Computed values

| Crystal | Case | Method | Remark | Migration barrier over 10 Å from the lowest-energy site [eV] |
|---|---|---|---|---|
| interstitial Rh atom in amorphous hydrogenated silicon carbonitride, a-SiCN:H, containing 39 at.% H | charge +1, mean over cells | r2SCAN meta-GGA | not checked against measurements; the glass is a bond-switching model; a lower path may be missing | 2.66 |
| an extra Zn atom in organosilicate glass (SiCOH) with CH2 as a quarter of its bridges | charge 0, mean over cells | r2SCAN meta-GGA | not checked against measurements; the glass is a bond-switching model | 2.78 |
| interstitial Zn in amorphous Si3N4 | charge 0, mean over cells | r2SCAN+rVV10 on r2SCAN geometries | not checked against measurements; a learned potential made the glass; the guest binds to a flaw of the glass in some cells; a lower path may be missing | 3.58 |
| added indium atom in amorphous SiO2 with OH/Si = 1/6 | charge +1, mean over cells | DD-PBE0 on r2SCAN geometries | not checked against measurements; the glass is a bond-switching model | 1.08 |
| an extra Al atom in amorphous Y2O3 | charge +1, mean over cells | PBEsol on r2SCAN geometries | not checked against measurements; a learned potential made the glass; charge or spin leaves the guest in some cells; a saddle is unconfirmed; a lower path may be missing | 3.25 |
| interstitial Na atom in amorphous hydrogenated silicon carbonitride, a-SiCN:H, containing 21 at.% H | charge +1, mean over cells | r2SCAN+rVV10 on r2SCAN geometries | not checked against measurements; the glass is a bond-switching model; the guest binds to a flaw of the glass in some cells | 1.68 |
| interstitial Ir in amorphous HfSiO4 | charge +1, mean over cells | HSE06 on r2SCAN geometries | not checked against measurements; a learned potential made the glass | 2.46 |
| interstitial Ir in amorphous Al2O3 | charge +1, mean over cells | r2SCAN+rVV10 on r2SCAN geometries | not checked against measurements; a learned potential made the glass; a lower path may be missing; a saddle is unconfirmed | 3.36 |
| interstitial Al in amorphous MgAl2O4 | charge +3, mean over cells | DD-PBE0 on r2SCAN geometries | not checked against measurements; a learned potential made the glass; a lower path may be missing | 3.63 |
| interstitial metal impurity, In, in hydrogenated amorphous Si with 10 at.% H | charge +1, mean over cells | r2SCAN+rVV10 on r2SCAN geometries | not checked against measurements; a learned potential made the glass; a lower path may be missing; a saddle is unconfirmed; may be too low, as a lower state was found | 2.66 |
| interstitial K atom in amorphous hydrogenated silicon carbonitride, a-SiCN:H, containing 39 at.% H | charge +1, mean over cells | DD-PBE0 on r2SCAN geometries | not checked against measurements; the glass is a bond-switching model | 0.79 |
| single Ca atom inserted into an amorphous SiN:H network with 20 at.% H | charge 0, mean over cells | HSE06 on r2SCAN geometries | not checked against measurements; the glass is a bond-switching model; the guest binds to a flaw of the glass in some cells; a lower path may be missing | 2.50 |
| interstitial Ir atom in amorphous hydrogenated silicon carbonitride, a-SiCN:H, containing 39 at.% H | charge +1, mean over cells | HSE06 on r2SCAN geometries | not checked against measurements; the glass is a bond-switching model; a lower path may be missing | 4.15 |
| an extra Ru atom in amorphous Si4O5N2 | charge 0, mean over cells | DD-PBE0 on r2SCAN geometries | not checked against measurements; a learned potential made the glass | 2.78 |
| interstitial Mo in amorphous SiO2 | charge +1, mean over cells | r2SCAN meta-GGA | this method missed its lab check; a learned potential made the glass | 1.16 |
| interstitial Al atom in amorphous hydrogenated silicon carbonitride, a-SiCN:H, containing 39 at.% H | charge +1, mean over cells | HSE06 on r2SCAN geometries | not checked against measurements; the glass is a bond-switching model; a lower path may be missing | 3.44 |